Compound	Space group	System	Method	Remark	Result
rhombohedral barium bismuth oxide BaBiO3	R3	-	mBEEF	-	theoretical largest eigenvalue gap in the neighborhood of the Fermi level 2.046 eV; theoretical HOMO-LUMO energy gap ΔE_HL 2.046 eV
rhombohedral sodium scandium bismuth oxide NaScBi2O6	R3	Te on the Bi site (site 1 of 2), 12.5% Te substitution	DFT (PBEsol)	-	theoretical HOMO-LUMO energy gap ΔE_HL 0.000 eV
(100) tetragonal Rb2RuCl4Br2 surface	I4/mmm	slab thickness = 7.1 Å	HSE06 hybrid DFT	-	E_vac − E_VBM 7.0 eV
La2Zr2O7	Fd-3m	Mn substituting for Zr, 1 in 8	r2SCAN meta-GGA	-	substitutional energy 5.6 eV
(010) orthorhombic cadmium mercury oxide Cd2HgO3 surface	Imm2	slab thickness = 5.4 Å	HSE06 hybrid DFT	-	E_vac − E_CBM 4.8 eV
TiAl3	I4/mmm	Hf substituting for Ti (site 1 of 2), 25% Hf	HSE06 hybrid DFT	-	DOS near E_F (about ±0.4 eV) 0.265 states/eV per atom
tetragonal CrPd4 intermetallic	I4/m	-	HSE06 hybrid DFT	not the ground state	DOS near E_F (about ±0.2 eV) 0.625 states/eV per atom; spin polarisation near the Fermi level 66.14 %; largest atomic spin magnetic moment 3.671 μB
triclinic ordered GeS0.375Se0.125Te0.5	P1	B on the Ge site (site 2 of 8), site fraction 1/16	r2SCAN meta-GGA	-	total magnetic moment per cell 1 μB; largest atomic spin magnetic moment 0.308 μB